DFT results

## bare Cu(111) surface, reaction CoCp(CO)2 → Co(C5H5)(CO)* + CO* (CoCp(CO)2 = dicarbonyl(cyclopentadienyl)cobalt) at a full inhibitor layer of butanethiol (bound by BuSH → C4H9S* + ½ H2; 6.1 per nm²), 1.48 nm² cell, gas at 10 Pa
transition-state theory on optB88-vdW//r2SCAN+rVV10 results
remark: not checked against measurements; from a constrained structure, not a true saddle; the inhibitors move aside, over an unknown barrier; the top may be a constrained point on the way into the layer; with estimated vibrations
log10 of the surface reaction rate constant relative to the adsorbed state, k in s⁻¹, T = 250 °C: -41.3